DFT results

compound & space group & case & method & remark & result \\
\hline
Ta2WMo3 & P4/mmm & - & HSE06 hybrid DFT & - & computed band gap 0.00 eV \\
RhCoTa & C2/m, No. 12 & -0.5% biaxial strain in the (001) plane & PET-OMat-S (machine-learned potential) & - & energy relative to the unstrained cell 0.943 meV/atom; mean in-plane stress, positive in tension -2.114 GPa \\
MnAg2SbS4 & I-42m, No. 121 & - & DFT-LDA & - & magnetic moment 0.51 μB per atom \\
PdCo5 & P-3m1, No. 164 & at 5 GPa & WC & - & computed band gap 0.00 eV \\
Cu2SrO3 & Cmmm, No. 65 & - & r2SCAN meta-GGA & - & density of states within about 0.2 eV of the Fermi level 0.304 states/eV per atom \\
AgTbTe2 & P-421m, No. 113 & at 1.5 GPa & DFT (PBEsol) & - & volume 27.5 Å³ per atom \\
In2Ga2S3Se & P3m1 & at 3 GPa & HSE06+D3 & - & computed band gap 1.84 eV \\
BiCdO2I & I4mm, No. 107 & - & AM05 & - & volume 20.6 Å³ per atom \\
NbTiSb & I4/mmm, No. 139 & - & MS2 & doubtful: it includes the strain energy of another functional's geometry & formation energy -0.46 eV per atom \\
AgTi & Pmma, No. 51 & - & r2SCAN meta-GGA & - & magnetic moment 0.68 μB per atom \\
Mn2Ta & I4/mmm, No. 139 & - & PET-OMat-S (machine-learned potential) & without LO-TO splitting & highest zone-center phonon 244 cm⁻¹ \\
Ti2PtN & R-3m & - & RPA@r2SCAN & - & formation energy -1.27 eV per atom \\
TiAl3-type Pd3V & - & +1% biaxial strain in the (001) plane & optB88-vdW & - & magnetic moment 0.16 μB per atom \\
CsCl-type HfCo & - & - & optPBE-vdW & not the ground state; without LO-TO splitting & highest zone-center phonon 169 cm⁻¹ \\
ordered InP0.5As0.25Sb0.25 & P3m1, No. 156 & -3% biaxial strain in the (0001) plane & r2SCANh+SOC & - & computed smallest direct gap 0.474 eV; energy relative to the unstrained cell 21.43 meV/atom; mean in-plane stress, positive in tension -4.171 GPa \\
InCsBr3 & Imm2, No. 44 & -4.5% biaxial strain in the (001) plane & r2SCAN meta-GGA & - & longest distance from Cs to its first shell of neighbours 3.849 Å; strain normal to the (001) plane 2.461 % \\
ZrP2O6F2 & P-3m1, No. 164 & +1% biaxial strain in the (0001) plane & rVV10 & without LO-TO splitting & highest zone-center phonon 1084 cm⁻¹ \\
YCa3 & Pm-3m, No. 221 & - & HSE12 & - & computed band gap 0.00 eV \\
Al4AgMg & C2/m, No. 12 & +1.6% biaxial strain in the (001) plane & r2SCAN meta-GGA & doubtful & energy relative to the unstrained cell 2.654 meV/atom \\
ordered MgSi0.5Ge0.5Sb2 & I-4, No. 82 & - & SG4 & without LO-TO splitting & highest zone-center phonon 337 cm⁻¹ \\
CuCNSe & R3m, No. 160 & - & DFT (PBEsol) & - & static dielectric constant 5.9 \\
RbCdSbBr3Cl3 & P1 & - & r2SCAN0+SOC & - & computed smallest direct gap 4.550 eV \\
NiYB2 & Amm2, No. 38 & - & DFT (PBEsol) & - & volume 13.3 Å³ per atom \\
TiRuAl2 & F-43m & at 8 GPa & DFT (PBEsol) & without LO-TO splitting & highest zone-center phonon 405 cm⁻¹ \\
ZnMg3O & Pm-3m, No. 221 & - & LDA (VWN) & - & density of states within about 0.2 eV of the Fermi level 0.228 states/eV per atom \\
Ti2Si3C5 & Imm2, No. 44 & - & DFT (PBEsol) & - & elastic Debye temperature 760.4 K \\
SnGeSi8C2 & Cm & - & r2SCAN-L & - & density of states within about 0.4 eV of the Fermi level 0.149 states/eV per atom \\
IrHf3Zr2 & R-3m, No. 166 & on the lattice of Zr2Ti3Ir & r2SCAN meta-GGA & - & mean distance to the nearest neighbour 2.729 Å; mean distance from the Hf site to its 12 nearest neighbours 2.926 Å \\
In3BAsSb3 & R3m & - & DFT (PBEsol) & - & elastic Debye temperature 219.5 K \\
Cs4RbCuO2Te & P4/mmm & on the lattice of Cs4RbCuO2Se & DD-r2SCANH+SOC & - & computed band gap 3.12 eV \\
Al4Fe3MnY2C2 & Fmmm, No. 69 & - & DFT (PBEsol) & - & lowest optical phonon at the zone centre (negative if imaginary) 80.31 cm⁻¹ \\
Ag2ThSr2S5 & C2/m, No. 12 & - & r2SCAN meta-GGA & - & formation energy -1.72 eV per atom \\